BiO in R-3m was studied in r²SCAN+rVV10, where its width of the hyperbolic energy window equals 1.32 eV, its C*ab equals 13, its perceptual lightness L* equals 69, its color coordinate a* equals -6, its CIELAB b* equals 11 and its minimum ħω_p over polarizations equals 0.71 eV.
Within DFT-r2SCAN, cesium zinc trifluoride (CsZnF3) in Pm-3m is found to have a volumetric mass density of 5.65 g/cm3, an energy relative to the most stable decomposition products of 42 meV/atom and a cohesion energy of 3.71 eV/atom.
RbCl5 in Cm was studied in r²SCAN+rVV10, where its volumetric mass density equals 2.41 g/cm3, its energy relative to the most stable decomposition products equals 54 meV/atom and its cohesion energy equals 2.11 eV/atom.
CaZn in Pm-3m was studied in DFT-r2SCAN, where its flat-surface solar absorptance equals 30 %, its plasmonic figure of merit −ε′/ε″ at 555 nm equals 0.06, its reflectance (555 nm) equals 38 %, its T_vis (daylight, 10 nm thick film) equals 37 % and its absolute reflectance anisotropy between polarizations at 555 nm equals 0 points.
Within DFT-r2SCAN, ZrIn3SiTe in P4/nmm is found to have a cell volume per atom of 24.4 Å3/atom.
Sn(NH3)2Br2 in C2 was studied in r²SCAN+rVV10, where its magnetic moment per atom equals 0.00 μ_B/atom.
LaIr2Al in R-3m was studied in DFT-r2SCAN, where its magnetic moment per atom equals 0.00 μ_B/atom.
Within DFT-HSE06, GaAsO4 in I-4 is found to have an E_form of -1.58 eV/atom. Experiment gives GaAsO4 (P3121) a formation enthalpy of -240.6 kcal/mol (298 K).